Calculated properties

compound; system; theory; quadrupole coupling eQVzz/h of ¹¹B [MHz]; net spin on the atom (in its Voronoi cell) [electrons]
hexagonal boron nitride; C_{N}-Vac_{N} pair, at the measured lattice, charge +1, spin 1/2, about Cs symmetry, nucleus: B with 1 N at 1.41 Å and 1 C at 1.51 Å, 1.51 Å from the atom with the most spin; r2SCAN on HSE06 geometries; -4.02; 0.052